First-principles data

Task: estimate the hybrid DFT (HSE06) result for silver interstitial migration in beta-Si3N4 (path: the lowest for long-range travel along one line, charge 0) (remark: not checked against measurements).
Answer: migration barrier 0.07 eV and migration volume (positive if pressure raises the barrier) 0.0 Å³

Q: What does hybrid DFT (HSE06) give for B migration by the interstitial mechanism in 3C-SiC (F-43m) (path: the lowest for long-range travel, charge +3) (remark: not checked against measurements)?
A: The migration barrier is 3.13 eV, the migration volume (positive if pressure raises the barrier) is 4.4 Å³, the slope of the migration barrier with tensile biaxial strain in the (001) plane (minimum over orientations) is -102 meV/%, the slope of the migration barrier with tensile biaxial strain in the (001) plane (maximum over orientations) is -73 meV/%, the slope of the migration barrier with tensile strain under uniaxial stress along [110] (minimum over orientations) is -153 meV/% and the slope of the migration barrier with tensile strain under uniaxial stress along [110] (maximum over orientations) is 45 meV/%.

Task: estimate the RPBE on r2SCAN geometries result for zinc diffusing by the vacancy mechanism in CuAl2 (No. 140) (on Al's site, paired with a vacancy of Al) (remark: not checked against measurements; activation energies built on it missed their lab check).
Answer: migration barrier (within the (110) plane) 0.67 eV, upper bound on the migration barrier (in all three dimensions) 0.89 eV and top of the highest hop in which the guest moves (above the lowest guest-vacancy pair) 0.48 eV

Task: estimate the RPBE result for a surface Si vacancy on Si-terminated VSi2(10-12) (C40 structure) (ideal cut, lowest-energy termination) (remark: the same calculation in r2SCAN missed its lab check on pure metals' adatoms; uses lower magnetic states in which it wasn't relaxed; this ideal face wouldn't be stable in equilibrium).
Answer: migration barrier (along [010]) 0.55 eV, activation energy of diffusion, formation plus migration (along [010], stoichiometric crystal at 300 °C) 1.22 eV, migration barrier (across [010]) 1.34 eV and activation energy of diffusion, formation plus migration (across [010], stoichiometric crystal at 300 °C) 2.01 eV

Task: estimate the DFT (r2SCAN) result for the tungsten–vacancy pair moving on the niobium sublattice in Nb (path: the lowest for long-range travel) (remark: an unconfirmed saddle).
Answer: migration barrier 1.37 eV

Task: estimate the DFT (r2SCAN) result for tungsten interstitial migration in Ti2AlN (No. 194) (remark: not checked against measurements; a lower, disordered structure isn't counted).
Answer: migration barrier (within the (001) plane) 0.37 eV, upper bound on the migration barrier (in all three dimensions) 8.73 eV and solution energy at the highest saddle (against bulk W) 4.14 eV

Task: estimate the DFT (r2SCAN) result for copper interstitial migration in monoclinic ZrO2 (path: the lowest for long-range travel, charge +2) (remark: not checked against measurements).
Answer: migration barrier 2.97 eV

Q: What does PBEsol on r2SCAN geometries give for tin diffusing by the vacancy mechanism in TiSi2 (No. 70) (on Si's site, paired with a vacancy of Si, axes a < b < c) (remark: not checked against measurements; activation energies built on it missed their lab check)?
A: The migration barrier (within the (001) plane) is 0.96 eV, the upper bound on the migration barrier (in all three dimensions) is 1.00 eV and the top of the highest hop in which the guest moves (above the lowest guest-vacancy pair) is 0.80 eV.